{"compound": "FeNaSe₂", "space_group": "C2/c, monoclinic", "method": "DFT (r2SCAN)", "minimum iron–selenium bond distance d_min [Å]": 2.37, "minimum sodium–selenium bond distance d_min [Å]": 2.91}
{"compound": "AlRb₃Cs₃F₈", "space_group": "R3̄m, rhombohedral", "method": "DFT (r2SCAN)", "number of interstitial electrons per formula unit": 0.46}
{"compound": "Nb₂Ti₄Ge₃N₃", "space_group": "C2/c, monoclinic", "method": "DFT (r2SCAN)", "number of 4p electrons per germanium atom in filled states": 2.9, "centroid of the occupied Ge 4p PDOS (E_F = 0) [eV]": -3.41, "number of 2p electrons per nitrogen atom in filled states": 4.1, "centroid of the occupied N 2p PDOS (E_F = 0) [eV]": -5.91}
{"compound": "FeTiAsO6", "space_group": "P-31c", "method": "r2SCAN+U", "average Bader charge of Fe [e]": 2.02, "average Bader charge of Ti [e]": 2.39, "average Bader charge of As [e]": 2.89, "average Bader charge of O [e]": -1.22}
{"compound": "RhGaO₃", "space_group": "R3̄, rhombohedral", "method": "r2SCAN + SOC", "valence-band spin-splitting energy [meV]": 0.00, "valence-band spin-splitting constant [eV Å]": 0.00, "energy separation of the spin-split conduction bands [meV]": 0.00, "conduction-band spin-splitting coefficient α [eV Å]": 0.00}
{"compound": "YNbNi2Sn2", "space_group": "Pmn21", "method": "r2SCAN shifted to the HSE06 gap", "theoretical optical absorption onset relative to E_g [eV]": 0.40, "optical absorption edge at 10 μm⁻¹ (direct transitions only) [eV]": 1.16, "α_direct at λ = 589 nm [per μm]": 62, "theoretical maximum power conversion efficiency of a 0.5 μm thick solar cell from direct absorption [%]": 11.6}
{"compound": "Mo₃RbTe₃", "space_group": "P6₃/m, hexagonal", "method": "r2SCAN+rVV10", "remark": "metallic, and in good metals electrons carry most of the heat", "Pugh's ratio B/G": 1.62, "longitudinal sound velocity v_L [km s⁻¹]": 3.08, "sound velocity v_T (shear mode) [km s⁻¹]": 1.79, "average sound speed v_avg [km s⁻¹]": 1.99, "T_Debye [K]": 196, "κ_L,min [W m⁻¹ K⁻¹]": 0.41}
{"compound": "Ta₂Sr₄O₉", "space_group": "P3̄c1, trigonal", "method": "r2SCAN + SOC", "valence-band spin-splitting energy [meV]": 0.00, "valence-band spin-splitting constant [eV Å]": 0.00, "energy separation of the spin-split conduction bands [meV]": 0.00, "conduction-band spin-splitting coefficient α [eV Å]": 0.00}